DFT results

Crystal	Case	Theory	Remark	m_Be at the transition state (TS) of the lowest-barrier hop [μ_B]	First-neighbor distance of Be at the saddle of the hop with the lowest activation energy [angstrom]
an extra Be atom in amorphous Ru72B28	relaxed from the largest voids, mean over sites	r2SCAN meta-GGA	a learned potential made the glass	0	2.05